Simulation summary

- H/Si(001)-(2×1) (fully covered apart from the reacting sites), band of the antisymmetric Ge-H stretch of GeH3 bonded to Si (4 modes per cell) at the reacting site after the step Ge2H6(g) → GeH3* + GeH3* (at the two atoms of one dimer (bare Si and bare Si)), computational cell 2.4 nm² in area: r²SCAN+rVV10 (remark: the product may have lower forms) ν̃_harm of the band's lowest-wavenumber component 2135 cm^-1, maximum harmonic wavenumber among the band's modes 2142 cm^-1
- amorphous SiO2 with 2.1 OSiMe3 and 2.1 OH per nm², band of the antisymmetric C-H stretch of CH3 bonded to Si (18 modes per cell), 1.5 nm² cell: r²SCAN+rVV10 (remark: such values missed their lab check in r2SCAN+rVV10; one small patch, and a learned potential made the glass) ν̃_harm of the band's lowest-wavenumber component 3084 cm^-1, maximum harmonic wavenumber among the band's modes 3115 cm^-1